DFT results

monoclinic ErYO2Te in P21/m
functional: HSE06 hybrid DFT
remark: 4f levels left out
theoretical band gap: 2.60 eV

BaGa2AlSi in Imm2
functional: r2SCAN meta-GGA
theoretical band gap: 0.00 eV